## HfO2 (P42/nmc)
PET-OMAD-S (machine-learned potential) results
min. optical phonon freq. at Γ (imag. as negative): 89.75 cm^-1